formula; system; functional; remark; result
adsorbate-free Mo(110) surface; ordered monolayer of the alcohol C12H26O (R-OH → RO* + ½ H2, R = dodecyl), 4.09 molecules per nm², 2 per cell; rev-vdW-DF2; -; "number of tail bonds in the gauche conformation 0 per cell; mean molecule–substrate bond count 3 per molecule; average length of the bonds between the molecule's oxygen and surface molybdenum 2.21 Å"
hydroxylated α-Al2O3(0001), with 15.3 bridging OH per nm²; ordered monolayer of the aminosilane C8H21NSi (O-H* + R-SiMe2(NMe2) → O-SiMe2R* + HNMe2, R = butyl), 2.56 molecules per nm², 2 per cell; rev-vdW-DF2; -; "number of tail bonds in the gauche conformation 0 per cell; mean molecule–substrate bond count 1 per molecule; average length of the bonds between the molecule's silicon and surface oxygen 1.67 Å"
bare (101)-oriented anatase TiO2 substrate; ordered monolayer of the thiol C11H22S (R-SH → RS* + H*, R = undec-10-enyl, H* on a surface anion), 5.17 molecules per nm², 2 per cell; rev-vdW-DF2; protons moved, so the layer isn't quite the equation's product; "number of tail bonds in the gauche conformation 0 per cell; mean molecule–substrate bond count 1 per molecule; average length of the bonds between the molecule's sulfur and surface titanium 2.59 Å"
bare Ag(111); ordered monolayer of the thiol C4H10S (R-SH → RS* + ½ H2, R = butyl), 3.97 molecules per nm², 2 per cell; rev-vdW-DF2; without the metal adatoms that real thiolates bind; "number of tail bonds in the gauche conformation 0 per cell; mean molecule–substrate bond count 2.5 per molecule; average length of the bonds between the molecule's sulfur and surface silver 2.61 Å"
bare Cu(100); ordered monolayer of the carboxylic acid C12H24O2 (R-COOH → RCOO* + ½ H2, R = undecyl), 5.26 molecules per nm², 2 per cell; rev-vdW-DF2; -; "number of tail bonds in the gauche conformation 0 per cell; mean molecule–substrate bond count 2.5 per molecule; average length of the bonds between the molecule's oxygen and surface copper 2.03 Å"
adsorbate-free W(110) surface; ordered monolayer of the alcohol C4H10O (R-OH → RO* + ½ H2, R = butyl), 4.72 molecules per nm², 1 per cell; rev-vdW-DF2; -; "number of tail bonds in the gauche conformation 0 per cell; mean molecule–substrate bond count 3 per molecule; average length of the bonds between the molecule's oxygen and surface tungsten 2.23 Å"
clean (-111) surface of monoclinic HfO2; ordered monolayer of the thiol C12H23F3S (R-SH → RS* + H*, R = 12,12,12-trifluorododecyl, H* on a surface anion), 2.29 molecules per nm², 1 per cell; rev-vdW-DF2; -; "number of tail bonds in the gauche conformation 0 per cell; mean molecule–substrate bond count 2 per molecule; average length of the bonds between the molecule's sulfur and surface hafnium 2.75 Å"
adsorbate-free Ru(0001) surface; ordered monolayer of the phosphonic acid C11H26NO3P (R-PO(OH)2 → RPO3H* + ½ H2, R = 11-aminoundecyl), 4.54 molecules per nm², 2 per cell; rev-vdW-DF2; -; "number of tail bonds in the gauche conformation 0 per cell; mean molecule–substrate bond count 3 per molecule; average length of the bonds between the molecule's oxygen and surface ruthenium 2.23 Å"